Calculated properties

Measurements on unstrained TaSe2 (2H, P63/mmc) find a band gap of 0 eV (a metal, no gap).
Task: estimate the rVV10 result for TaSe2 (space group R-3m) (-2.25% uniaxial strain along [11-20]).
Answer: calculated band gap 0.00 eV

Task: estimate the r2SCAN result for Co$_{2}$PtPdSi$_{2}$ (space group #99) (+2.25% [110] uniaxial strain).
Answer: lowest optical-branch frequency at the BZ center (negative for an imaginary mode) 82.69 cm⁻¹

Q: What does SOGGA11 give for Ga$_{5}$Al$_{2}$As$_{4}$Sb$_{3}$ (space group #160)?
A: The formation energy per atom is -0.19 eV atom⁻¹.

Task: estimate the rVV10 result for TiWS$_{3}$Se (space group #156).
Answer: bulk modulus B 52 GPa